Calculated properties

tetragonal Cu₃MnPt₁₂ [P4/mmm, No. 123]; DFT-r2SCAN; Fermi-level DOS including spin-orbit effects 0.82 per eV per atom; cohesive energy with SOC 5.01 eV per atom
La4IrPS2 [P2/m]; r²SCAN+rVV10; Fermi-level DOS including spin-orbit effects 0.72 per eV per atom; cohesive energy with SOC 5.97 eV per atom
orthorhombic Ce₂HN₅W₂ [Amm2, No. 38]; DFT-r2SCAN; Fermi-level DOS including spin-orbit effects 0.62 per eV per atom
Sc4NiIrCu2 [R-3m]; DFT-r2SCAN; Fermi-level DOS including spin-orbit effects 0.57 per eV per atom; cohesive energy with SOC 4.90 eV per atom
Ca8BiAs5 [I-4]; r²SCAN+rVV10; Fermi-level DOS including spin-orbit effects 0.44 per eV per atom
tetragonal Bi₂La₂SeTe [P4mm, No. 99]; r²SCAN+rVV10; Fermi-level DOS including spin-orbit effects 0.11 per eV per atom
ScHfPSe [R3m]; DFT-r2SCAN; Fermi-level DOS including spin-orbit effects 0.19 per eV per atom
orthorhombic Au₃NpPd₂ [Imm2, No. 44]; DFT-r2SCAN; Fermi-level DOS including spin-orbit effects 0.24 per eV per atom
CaAg3Te3 [R-3]; r²SCAN+rVV10; Fermi-level DOS including spin-orbit effects 0.45 per eV per atom
WMo9 [P4/mmm]; DFT-r2SCAN; Fermi-level DOS including spin-orbit effects 0.53 per eV per atom
tetragonal FeIr₆Ni [P4/mmm, No. 123]; DFT-r2SCAN; Fermi-level DOS including spin-orbit effects 1.03 per eV per atom; cohesive energy with SOC 5.95 eV per atom
monoclinic La₃MgPt [C2/m, No. 12]; DFT-r2SCAN; Fermi-level DOS including spin-orbit effects 0.90 per eV per atom; cohesive energy with SOC 4.22 eV per atom
Y6SnP2Se3 [C2/m]; DFT-r2SCAN; Fermi-level DOS including spin-orbit effects 0.32 per eV per atom
monoclinic BiMgPd₄ [C2/m, No. 12]; DFT-r2SCAN; Fermi-level DOS including spin-orbit effects 0.44 per eV per atom
monoclinic HfSe₆Ta₂ [C2/m, No. 12]; r²SCAN+rVV10; Fermi-level DOS including spin-orbit effects 0.52 per eV per atom
orthorhombic Ba₂CrTe₃ [Pnma, No. 62]; r²SCAN+rVV10; Fermi-level DOS including spin-orbit effects 0.46 per eV per atom